NbTiBa2O6 in P4/mmm, tetragonal was studied in vdW-DF, where its density of states within about 0.4 eV of the Fermi level equals 0.231 states/eV per atom. Within r2SCAN meta-GGA, AlCo4Ti in F-43m, cubic is found to have a density of states within about 0.4 eV of the Fermi level of 1.240 states/eV per atom. Si substituting for Al (site 1 of 3) in Al6Ni5Rh in P4/mmm, tetragonal (16.7% Si) was studied in DFT (PBEsol), where its density of states within about 0.4 eV of the Fermi level equals 0.355 states/eV per atom. Within r2SCAN meta-GGA, a neutral vacant Ge site (site 4 of 4) in Sn3Si5C4Ge4 in P3m1, trigonal (48-atom cell) (remark: doubtful: the cells may differ in a second way, such as a distortion that only some of them made, so their differences needn't come from the stated change) is found to have a density of states within about 0.4 eV of the Fermi level of 0.108 states/eV per atom. Within DFT (PBEsol), O substituting for N in Mn4N in Pm-3m, cubic (25% O) (remark: doubtful) is found to have a density of states within about 0.4 eV of the Fermi level of 0.995 states/eV per atom, a spin polarisation near the Fermi level of 33.27 %, a net spin moment of the cell of 6.867 μB and a largest spin moment on one atom of 2.989 μB. Within rSCAN, Si3GeCSn in Cm, monoclinic (remark: doubtful) is found to have a density of states within about 0.4 eV of the Fermi level of 0.121 states/eV per atom. Within r2SCAN meta-GGA, Al substituting for Ge in Pt2Pd2GeSi3 in Pm (1 in 4) is found to have a density of states within about 0.4 eV of the Fermi level of 0.237 states/eV per atom. Zr4V3TaC4N4 in P3m1, trigonal was studied in r2SCAN meta-GGA, where its density of states within about 0.4 eV of the Fermi level equals 0.426 states/eV per atom, its spin polarisation near the Fermi level equals 5.98 % and its largest spin moment on one atom equals 0.650 μB. MgSc3C in Pm-3m, cubic was studied in DFT (PBE), where its density of states within about 0.4 eV of the Fermi level equals 0.980 states/eV per atom. Cr2WMoSi8 in P-1, triclinic was studied in DFT (PBE), where its density of states within about 0.4 eV of the Fermi level equals 0.161 states/eV per atom. Nb2Ti3CN4 in Cm, monoclinic was studied in DFT-LDA, where its density of states within about 0.4 eV of the Fermi level equals 0.398 states/eV per atom. PdTi3Si4 in Pm, monoclinic was studied in r2SCAN meta-GGA, where its density of states within about 0.4 eV of the Fermi level equals 0.582 states/eV per atom.